Computed values

F substituting for O (3-fold site) in grattarolaite (Fe3PO7) (R3m) (7.14% F) was studied in PBEsol (remark: not the ground state), where its total magnetic moment per cell equals 29 μ_B and its largest single-site spin moment (m_max) equals 3.668 μ_B.
Neutral V_{Cs} in vacancy-ordered double perovskite Cs2ZrCl6 (periodic cell with 36 atoms) was studied in PBEsol, where its total magnetic moment per cell equals 0.996 μ_B and its largest single-site spin moment (m_max) equals 0.035 μ_B.
Within r2SCAN, Cl_{O} in UO2 (Fm-3m) (substituted fraction x = 1/16) is found to have a total magnetic moment per cell of 17 μ_B and a largest single-site spin moment (m_max) of 2.122 μ_B.
Within r2SCAN, neutral Mn_{Ti} in TiMnCoSn (F-43m) (periodic cell with 32 atoms) (remark: doubtful: the moment doesn't fit the electron count, so bands are partly filled on this k-mesh) is found to have a total magnetic moment per cell of 32.73 μ_B and a largest single-site spin moment (m_max) of 3.679 μ_B.
Hf_{Cd} in zinc-blende CdTe (F-43m) (substituted fraction x = 1/16) was studied in r2SCAN+rVV10 (remark: doubtful: the moment doesn't fit the electron count, so bands are partly filled on this k-mesh), where its total magnetic moment per cell equals 1.75 μ_B and its largest single-site spin moment (m_max) equals 0.902 μ_B.
A neutral Al interstitial in CaAlAsO (P63mc) (32-atom cell) was studied in HSE06 (remark: doubtful), where its total magnetic moment per cell equals 0.500 μ_B and its largest single-site spin moment (m_max) equals 0.019 μ_B.
H_{O} (site 1 of 2) in CdBi2PbO6 (R3) (substituted fraction x = 1/24) was studied in HSE06, where its total magnetic moment per cell equals 1 μ_B and its largest single-site spin moment (m_max) equals 0.206 μ_B.
Neutral V_{P} (site 4 of 5) in InGaAl3P5 (Cm) (periodic cell with 30 atoms) was studied in mBEEF, where its total magnetic moment per cell equals 1 μ_B and its largest single-site spin moment (m_max) equals 0.092 μ_B.